First-principles data

With PBEsol, we obtain for the O_C defect in Nb4C2PS (P-6m2) (doped at 1 in 8, biaxially strained by +2.4% in the (0001) plane) (remark: doubtful: it includes the strain energy of another functional's geometry) a substitution energy of -1.23 eV. Calculations on a sheet of Ba3SrF4I4 with PBE0@PBE (remark: doubtful) yield an electron affinity of 1.81 eV. With revPBE, we obtain for Ga7P5As2 (Cm) a computed widest gap near the Fermi level of 1.125 eV and a computed gap between filled and empty levels of 1.125 eV. Calculations on In3Al2AsSb4 (Cm) with PET-MAD-S 1.6 (machine-learned potential) yield a bulk modulus of 48 GPa. With PBEsol, we obtain for the (100) surface of PtGeSe (Pca21) (12.0 Å film) a mean distance to the nearest neighbour of 2.422 Å, a distance between the film's outermost nuclei of 10.64 Å and a shortest distance between two atoms of 2.312 Å. Calculations on the (110) facet of VFe (Pm-3m) (thickness t = 10.2 Å) with PBE (remark: doubtful) yield a mean distance to the nearest neighbour of 2.428 Å, a distance between the film's outermost nuclei of 8.224 Å and a shortest distance between two atoms of 2.325 Å. Calculations on the (100) facet of tetragonal tungsten(VI) oxide (P4/ncc) (thickness t = 10.5 Å) with PBEsol yield an electron affinity of 7.10 eV. In the lab, WO3 (P21/c) shows an electron affinity of 6.4 eV. Calculations on InGaO3 (R3c) with PBEsol yield a mean electronic relative permittivity of 4.798 and a long-wavelength refractive index (mean over directions) of 2.190. With PBEsol, we obtain for the Nb_Ti defect in Sr2HfTiO6 (I4/m) (1 out of 4) a lattice constant a of 5.620 Å, a lattice constant c of 8.090 Å, a mean distance from the doped site to its 6 nearest neighbours of 1.985 Å and a change in volume per atom of 1.250 %. With r²SCAN, we obtain for a 2D form of HfSeTe a density of states within about 0.4 eV of the Fermi level of 0.154 states/eV per atom. With PBEsol, we obtain for a neutral Si vacancy in Ge3Si3N8 (R3) (28-atom cell, from the pure elements) a formation energy of 10.27 eV. Calculations on a thin (11-20)-oriented layer of SrPbCl4 (approximately 8 Å thick, {110} in cubic notation, with calcium replacing the outermost lead) with PBE0@PBE yield a computed smallest direct gap of 6.050 eV. With PBEsol, we obtain for a neutral P-on-Ni antisite in NiSi3P4 (Fmm2) (under +0.75% of biaxial strain in the (110) plane, 32-atom cell, from the pure elements) a formation energy of 3.70 eV. With r2SCAN+D3(BJ), we obtain for a 2D form of CdPb3O4 (P4mm) (2 ML) (remark: doubtful) an ionization energy of 4.34 eV. Calculations on Te substituting for As in Ba3NAs (Pm-3m) (25% Te) with r²SCAN yield a lattice constant a of 5.426 Å, a mean distance from the doped site to its 12 nearest neighbours of 3.920 Å and a change in volume per atom of 0.736 %. Calculations on the (11-20) facet of In2PAs (R3m) (thickness t = 8.5 Å) with r²SCAN (remark: doubtful: it includes the strain energy of another functional's geometry) yield a surface energy of 0.62 J/m².